Crystal  Space group  Case  Functional  Remark  Result
InGaZnO<sub>4</sub> with an amorphous structure  -  O atom (bonded to 2 Ga and 1 Zn; 3.89 Å from the defect) at an O vacancy (charge 0; the missing O was bonded to 2 Ga and 2 Zn; nearest metals Ga at 1.4 Å, Zn at 1.6 Å, Zn at 2.3 Å, Ga at 2.4 Å and Zn at 3.5 Å)  r2SCAN meta-GGA  such values missed their lab check; a learned potential made the glass  ¹⁷O quadrupole coupling C_Q (eQV_zz/h) 4.50 MHz; quadrupolar asymmetry parameter η<sub>Q</sub> 0.76
Si  -  Cr interstitial paired with Al on a lattice site (Cr<sub>i</sub>–Al<sub>Si</sub>), charge +1, spin 2, about Cs symmetry, nucleus: Al with 4 Si at 2.36 to 2.55 Å and 1 Cr at 2.48 Å, part of the defect, 2.48 Å from the atom with the most spin  DD-PBE0 on HSE06 geometries  the isotropic part lacks core polarization  ²⁷Al Fermi contact coupling A<sub>iso</sub> -8.76 MHz; ²⁷Al dipolar hyperfine coupling b (A<sub>∥</sub> = a<sub>iso</sub> + 2b) -2.49 MHz
non-crystalline Si<sub>3</sub>N<sub>4</sub> with 4.3 surface NH<sub>2</sub> and 4.3 surface NH per square nanometer  -  bis(cyclopentadienyl)dimethylhafnium adsorbed on a full inhibitor layer of acetylacetone (enol) (bound by Hacac + NH2* → C5H7O2* + NH3; 3.4 per nm²), less one molecule per cell,, 1.16 nm² surface unit cell  transition-state theory on r²SCAN+rVV10  not checked against measurements; one patch of a glass that a learned potential made; the slab has a lower form; with estimated vibrations  molecular desorption activation energy from the local Arrhenius slope at 250 °C 0.70 eV; log10 of the pre-exponential for desorption of the adsorbed molecule without reaction, in s⁻¹, at 250 °C 17.8; log10[k<sub>des</sub>,mol (s⁻¹)] at 150 °C 9.4; log10[k<sub>des</sub>,mol (s⁻¹)] at 250 °C 11.0; log10[k<sub>des</sub>,mol (s⁻¹)] at 350 °C 12.1
the reaction (CH3)2NNH2* → N(CH3)2* + NH2* on Rh(111)  -  -  optB88-vdW//rev-vdW-DF2  not checked against measurements  reaction energy with each species adsorbed separately -1.04 eV
Ni vacancy on Si-terminated fluorite NiSi2(311)  -  bulk-terminated, minimum-surface-energy termination  RPBE  the same calculation in r2SCAN missed its lab check on pure metals' adatoms; its lowest form is Si vacancy plus Si on Ni's site; a lower path may exist; a lower form of the defect may exist; may depend on the cell's size; this ideal face wouldn't be stable in equilibrium  migration energy along [0-11] 1.54 eV; transition state energy E<sub>TS</sub> along [0-11] with the unreconstructed defect as the energy zero 1.01 eV
MgO  -  F substitutional on O paired with a B substitutional on Mg (FO–BMg), most stable configuration of each charge state  HSE06 hybrid DFT  the supercell may bias an open shell's anisotropy; not checked against measurements  CTL (+1/0) referenced to the valence band edge, cell volume changed hydrostatically by -1.5% 5.662 eV; CTL (+1/0) referenced to the valence band edge, cell volume changed hydrostatically by +1.5% 5.435 eV; defect level (+1/0) above E<sub>v</sub> with -2% biaxial strain in the (001) plane, in the energetically preferred orientation 5.490 eV; defect level (+1/0) above E<sub>v</sub> with +2% biaxial strain in the (001) plane, in the energetically preferred orientation 5.250 eV; thermodynamic transition level (+1/0) relative to the valence band maximum, uniaxial stress along [110] giving -1% strain, energetically preferred orientation 5.459 eV; thermodynamic transition level (+1/0) relative to the valence band maximum, uniaxial stress along [110] giving +1% strain, energetically preferred orientation 5.438 eV
initially bare bixbyite In2O3(111), after adsorbing 3.4 HF per nm²  -  1.78 nm² cell  r²SCAN+rVV10  a rebuilt layer, which a real surface needn't reach  mean net atomic charge (Bader) of added H with 1 O neighbours 0.62 e; d_H-O (avg.), added H bound to 1 O 0.976 angstrom
monoclinic HfO<sub>2</sub> (P21/c) missing 3.12% of its O atoms, with the resulting vacancies uncompensated  -  epitaxially constrained to the polar phase's -2% biaxially strained (001) plane, in its own most stable orientation, Hf<sub>32</sub>O<sub>62</sub> cell  r2SCAN meta-GGA  not checked against measurements  direction-averaged clamped-strain static permittivity 17.1; out-of-plane static permittivity at fixed strain, long axis along the film normal and twofold axis in plane 14.7; mean high-frequency relative permittivity 5.00; lowest principal static dielectric constant at constant strain 14.3; ε<sub>2</sub>^S (static, ε<sub>1</sub>^S ≤ ε<sub>2</sub>^S ≤ ε<sub>3</sub>^S, principal values) 18.1; largest eigenvalue of the static dielectric tensor at fixed strain 18.9
XeF<sub>2</sub> adsorbed at the bare (0001) face of α-Al<sub>2</sub>O<sub>3</sub>  -  undissociated, 0.73 molecules/nm²  r²SCAN+rVV10  at best metastable, as a reacted form is lower in r2SCAN+rVV10  shortest bond from adsorbate F to surface Al 1.79 angstrom; largest-magnitude change in Xe-F bond length on adsorption (signed) 0.251 angstrom
amorphous phase of In-Ga-Zn-O with 2:1:1 cation stoichiometry  -  Ga atom (bonded to 4 O at 1.82 to 1.91 Å) (the lower in coupling of 2 such), quenched, defect-free, sample ID 1  HSE06 on r²SCAN geometries  such values missed their lab check; a learned potential made the glass  quadrupole interaction constant C_Q of the ⁷¹Ga nucleus 20.5 MHz
the aqueous oxidation of the Si-Si bond of SiH(SiH3)(OH)-SiH3 (a cluster model of silicon) by H2O2  -  3 further explicit waters, etchant at 1 mol/L, one-step oxidation  ωB97M-V/SMD//B3LYP-D4  this method missed its lab check; a lower path may exist  free energy of activation ΔG<sub>act</sub> (25 °C, max. rise from reactants or any prior minimum) 107.2 kJ mol⁻¹; log10 of the per-bond transition state theory rate in s⁻¹ at 25 °C in 1 M etchant -6.0; log k<sub>2</sub> (Eyring, per bond, k<sub>2</sub> in M⁻¹ s⁻¹, 25 °C, infinite dilution) -6.0
tetragonal LaIr<sub>2</sub>Ge<sub>2</sub>  P4/nmm  structure optimized with r2SCAN  r2SCAN meta-GGA  -  a-axis ρ₀λ figure of merit in the constant-mean-free-path approximation 12.1 ×10⁻¹⁶ Ω m²; resistivity–mean free path product for transport along c, constant-λ approximation 45.9 ×10⁻¹⁶ Ω m²; ρ×λ figure of merit (constant mean free path, from the isotropic average of the conductivity tensor) 16.1 ×10⁻¹⁶ Ω m²
N on O's site in amorphous In-Zn oxide (In:Zn = 5:1)  -  charge 0, with N bonded to Zn at 1.88 Å, Zn at 1.91 Å, In at 2.07 Å  r2SCAN meta-GGA  a learned potential made the glass  Bader effective charge of that N -1.12 e
4H-SiC  -  missing Si atom paired with an As substitutional on Si (VSi–AsSi), 4H polytype, charge -2, spin 1/2, on the quasi-cubic site of Si and the quasi-cubic site of Si, about C1 symmetry, nucleus: Si with 4 C at 1.83 to 1.90 Å, 1.83 Å from the atom with the most spin  HSE06 hybrid DFT  the isotropic part lacks core polarization  weakest principal silicon-29 hyperfine coupling 33.0 MHz; intermediate-magnitude principal value of the ²⁹Si hyperfine tensor 33.4 MHz; largest-magnitude principal value of the ²⁹Si hyperfine tensor 35.7 MHz
gas-phase dissociative electron attachment e⁻ + InH2(SiMe3) → InH(SiMe3) + H⁻  -  -  ωB97M-V//ωB97X-D3(BJ)  not checked against measurements  thermodynamic energy threshold E<sub>thr</sub> at 0 K 2.23 eV
AlN(10-10), with one NH2 on each top Al and one H on each top N, after replacing 4.3 NH2 per nm² by F  -  removal of one surface atom as AlF3(g), surface unit cell of 0.93 nm²  r²SCAN+rVV10  not checked against measurements; an upper bound  lowest removal energy found among the sites, with any ligands supplied by the surface 7.81 eV
SiH<sub>4</sub>* → SiH<sub>3</sub>* + H* on Si-terminated C54-TiSi<sub>2</sub>(111) with 17.6 Ti/nm² preadsorbed  -  1.36 nm² surface supercell  r²SCAN+rVV10//rev-vdW-DF2  the same calculation in rev-vdW-DF2 missed its lab check on clean surfaces' barriers; may include the slab's own magnetism; an adsorbed state may be short-lived; it may split as it lands; the program warned about an electronic state; the saddle is mainly another motion than the bond's breaking  barrier height from the adsorbed reactant to the transition state 0.02 eV
bare Mo(110)  -  reaction Mo(CO)6 → Mo(CO)5* + CO* at a full inhibitor layer of butanoic acid (bound by nPrCOOH → C4H7O* + O* + ½ H2; 3.9 per nm²), less one molecule per cell,, 1.54 nm² cell  rev-vdW-DF2//r²SCAN+rVV10  not checked against measurements  reaction energy from the separated reactants to the adsorbed products -1.02 eV
α-quartz SiO<sub>2</sub>  P3<sub>2</sub>21  N substitutional on O paired with a Mg substitutional on Si (NO–MgSi), charge +2, C1 symmetry, local vibrational mode: the only one, mainly a stretch of O-N  r2SCAN meta-GGA  its lab check passed, but had no case like this; may lie within the host's longitudinal optical band  harmonic vibrational frequency 1270 cm-1; harmonic wavenumber after ¹⁴N → ¹⁵N isotopic substitution at the defect N atom 1251 cm-1; ω<sub>harm</sub> (¹⁶O→¹⁸O, one O at 1.28 Å from defect N) 1243 cm-1
amorphous In-Zn mixed oxide with a molar In-to-Zn ratio of 1:2  -  In atom (neighbours O at 2.08, 2.14, 2.15, 2.15 and 2.27 Å; nearest metal Zn at 3.05 Å; 4.98 Å from the defect) at an O vacancy (charge +1; the missing O was bonded to 1 In and 2 Zn; nearest metals Zn at 1.9 Å, In at 2.0 Å, Zn at 2.9 Å, Zn at 3.3 Å and Zn at 3.4 Å)  r2SCAN meta-GGA  not checked against measurements; a learned potential made the glass; it may ionize in a larger cell; this method's Ga and In couplings were 30 to 70% too small in two measured radicals; the isotropic part lacks core polarization; this form is never the stable one in HSE06  Fermi contact term for ¹¹⁵In 62.5 MHz; smallest-magnitude eigenvalue of the In-115 hyperfine matrix 61.2 MHz; ¹¹⁵In hyperfine coupling tensor principal component (intermediate in magnitude) 61.4 MHz; ¹¹⁵In A-tensor principal value (largest by absolute value) 64.9 MHz
one In adatom on unsupported graphene with one missing C atom, under 6% biaxial tension  -  as adsorbed, periodic sheet model with 71 atoms  r²SCAN+rVV10  -  work function Φ from the vacuum level on the atom's side 4.65 eV
monoclinic Ga<sub>2</sub>O<sub>3</sub>  -  Cu substitutional on Ga (CuGa), charge +1, spin 3/2, on the Ga site with 6 O at a mean 2.00 Å, about Cs symmetry, nucleus: O with 2 Ga at 1.93 Å and 1 Cu at 2.03 Å, 2.03 Å from the atom with the most spin  HSE06 hybrid DFT  -  ¹⁷O isotropic hyperfine coupling constant -41.3 MHz; ¹⁷O anisotropic hfi parameter (A∥ − a)/2 -29.7 MHz; quadrupolar coupling constant χ of oxygen-17 -6.34 MHz; electric field gradient asymmetry parameter 0.08; local spin population from Voronoi analysis 0.661 electrons; s-orbital spin population in the atom's PAW sphere 0.019 electrons
the gas-phase dissociative ionization e⁻ + SiF2BrI → SiF2Br + I⁺ + 2 e⁻  -  -  B2GP-PLYP-D3(BJ)//ωB97X-D3(BJ)  not checked against measurements  thermodynamic energy threshold E<sub>thr</sub> at 0 K 13.48 eV
Si0.5Ge0.5(100)-(2×1), with one H on each dimer atom  -  O atom (in C2H5O2; bonded to H and C) of reacted acetic acid (turned into C2H5O2 (with H from the slab, on Si)), coverage 0.82 per nm²  r²SCAN ΔSCF on r²SCAN+rVV10 geometries  one random arrangement of the alloy; other products may be lower  E<sub>B</sub>(O 1s) (adsorbate-free surface E<sub>vac</sub> = 0, calibrated to one experimental line) 537.66 eV